crystal  system  method  remark  Eth (thermochemical, 0 K) [eV]
ion-pair production in the gas phase (e + MoF₄(OH) → MoF₄⁺ + OH⁻ + e)  -  PBE0-D3(BJ)//ωB97X-D3(BJ)  not checked against measurements  11.17
the gas-phase dissociative ionization e⁻ + CoMe(CO) → CoMe⁺ + CO + 2 e⁻  -  ωB97M-V//ωB97X-D3(BJ)  not checked against measurements  8.82
the gas-phase dissociative ionization e⁻ + WCl5(SH) → WCl4(SH)⁺ (rearranged) + Cl + 2 e⁻  -  B2GP-PLYP-D3(BJ)//ωB97X-D3(BJ)  not checked against measurements  9.73
the gas-phase dissociative electron attachment e⁻ + CHF2CHF2 → CHF2⁻ + CHF2  parent molecule: 1,1,2,2-tetrafluoroethane  B2GP-PLYP-D3(BJ)//ωB97X-D3(BJ)  not checked against measurements  3.27
gas-phase ion-pair formation e⁻ + AlMe2(SiMe3) → AlMe2⁺ + SiMe3⁻ + e⁻  -  CCSD(T)//ωB97X-D3(BJ)  not checked against measurements  8.25
gas-phase dissociative electron attachment e⁻ + CMe2 → CMe⁻ + CH3  -  ωB97M-V//ωB97X-D3(BJ)  not checked against measurements; a ground state's spin is unsure  3.12
the gas-phase dissociative electron attachment e⁻ + BuPO3H2 → CH3CHCH2CH2P(O)(OH)2 + H⁻  parent molecule: butylphosphonic acid  B2GP-PLYP-D3(BJ)//ωB97X-D3(BJ)  not checked against measurements  3.59
gas-phase dissociative electron attachment e⁻ + WO(OMe)2 → WO(OMe)⁻ + OCH3  -  r²SCAN-D4//ωB97X-D3(BJ)  not checked against measurements; a ground state's spin is unsure  3.61
gas-phase dissociative electron attachment e⁻ + PhCHO → C7H5O (SMILES O=[C]c1ccccc1) + H⁻  parent molecule: benzaldehyde  B2GP-PLYP-D3(BJ)//ωB97X-D3(BJ)  not checked against measurements  3.25
gas-phase ion-pair formation e⁻ + MoCl5(OMe2) → MoCl5⁻ + Me2O⁺ + e⁻  -  ωB97M-V//ωB97X-D3(BJ)  not checked against measurements  6.01
Mo(C₂H₄)(CO)⁻ formation through loss of neutral CO in DEA to gaseous Mo(C₂H₄)(CO)₂  -  PBE0-D3(BJ)//ωB97X-D3(BJ)  not checked against measurements; a ground state's spin is unsure  1.44
gas-phase dissociative ionization e⁻ + Ru(CO)2(PMe3) → Ru(CO)2⁺ + PMe3 + 2 e⁻  -  r²SCAN-D4//ωB97X-D3(BJ)  not checked against measurements  9.58
gas-phase dissociative ionization e⁻ + CH2C≡CH → CH2C + CH⁺ + 2 e⁻  parent molecule: propargyl radical  PBE0-D3(BJ)//ωB97X-D3(BJ)  not checked against measurements  18.12
dissociative electron attachment to gas-phase MoO₂F yielding O⁻ and MoOF  -  CCSD(T)//ωB97X-D3(BJ)  not checked against measurements; some of this molecule's thresholds have a large triples correction  4.94
gas-phase DI process e⁻ + Al(SiH₃)Cl → 2e⁻ + AlCl⁺ + SiH₃  -  B2GP-PLYP-D3(BJ)//ωB97X-D3(BJ)  not checked against measurements  10.17
gas-phase DI process e⁻ + V(NH₂)₂ → 2e⁻ + V(NH₂)⁺ + NH₂  -  CCSD(T)//ωB97X-D3(BJ)  not checked against measurements  10.46
gas-phase dissociative ionization e⁻ + BMe(OMe) → BMe⁺ + OCH3 + 2 e⁻  -  B2GP-PLYP-D3(BJ)//ωB97X-D3(BJ)  not checked against measurements  13.39
gas-phase dissociative electron attachment e⁻ + Et2O → CH3CHOCH2CH3⁻ + H  parent molecule: diethyl ether  B2GP-PLYP-D3(BJ)//ωB97X-D3(BJ)  not checked against measurements  4.22
gas-phase ion-pair formation e⁻ + HfCl3(NHMe) → HfCl2(NHMe)⁺ + Cl⁻ + e⁻  -  ωB97M-V//ωB97X-D3(BJ)  not checked against measurements  8.64
gas-phase dissociative ionization e⁻ + SiCl2(SMe) → SiCl(SMe)⁺ + Cl + 2 e⁻  -  r²SCAN-D4//ωB97X-D3(BJ)  not checked against measurements  11.59
gas-phase dissociative ionization e⁻ + ScCl3(SMe2) → ScCl2(SMe2)⁺ + Cl + 2 e⁻  -  PBE0-D3(BJ)//ωB97X-D3(BJ)  not checked against measurements  11.26
gas-phase DI process e⁻ + InCl₃(OH₂) → 2e⁻ + InCl₃⁺ + H₂O  -  PBE0-D3(BJ)//ωB97X-D3(BJ)  not checked against measurements  11.59
dissociative electron ionisation of an isolated ReOBr molecule giving neutral ReBr, O⁺ and 2 outgoing electrons  -  ωB97M-V//ωB97X-D3(BJ)  not checked against measurements; unsure, as CCSD(T) disagrees; includes a large, rough spin-orbit shift; a ground state's spin is unsure  20.51
gas-phase dissociative ionization e⁻ + As(OEt)3 → As(OEt)2⁺ + OEt + 2 e⁻  -  PBE0-D3(BJ)//ωB97X-D3(BJ)  not checked against measurements; a structure keeps a stray imaginary mode  9.88
dissociative electron ionisation of an isolated PFBr molecule giving neutral PF, Br⁺ and 2 outgoing electrons  -  ωB97M-V//ωB97X-D3(BJ)  not checked against measurements  14.57
gas-phase dissociative ionization e⁻ + B(vinyl) → B⁺ + C2H3 + 2 e⁻  -  r²SCAN-D4//ωB97X-D3(BJ)  not checked against measurements  12.79
gas-phase dissociative ionization e⁻ + MoCl5(NHMe) → MoCl5⁺ + NHMe + 2 e⁻  -  B2GP-PLYP-D3(BJ)//ωB97X-D3(BJ)  not checked against measurements  10.78
dissociative electron ionisation of an isolated Hf(CF₃)Cl₃ molecule giving neutral Hf(CF₃)Cl₂, Cl⁺ and 2 outgoing electrons  -  r²SCAN-D4//ωB97X-D3(BJ)  not checked against measurements  18.46
the gas-phase dissociative ionization e⁻ + B(SiCl3)Cl2 → B(SiCl3)Cl⁺ + Cl + 2 e⁻  -  r²SCAN-D4//ωB97X-D3(BJ)  not checked against measurements  12.36
gas-phase dissociative ionization e⁻ + Rh(iPr-amd)(CO) → Rh(iPr-amd)⁺ + CO + 2 e⁻  iPr-amd: N,N'-diisopropylacetamidinato  PBE0-D3(BJ)//ωB97X-D3(BJ)  not checked against measurements  8.48
Sr(O₂CH)⁻ formation through loss of neutral O₂CH in DEA to gaseous Sr(O₂CH)₂  -  r²SCAN-D4//ωB97X-D3(BJ)  not checked against measurements  4.64
gas-phase ion-pair formation e⁻ + SnCpCl3 → SnCl3⁻ + Cp⁺ + e⁻  -  r²SCAN-D4//ωB97X-D3(BJ)  not checked against measurements  6.20